First-principles data

compound	symmetry	functional	remark	energy relative to the Cmme structure [meV/atom]
rhombohedral WNb	R-3m	WC	doubtful: it includes the strain energy of another functional's geometry	467.5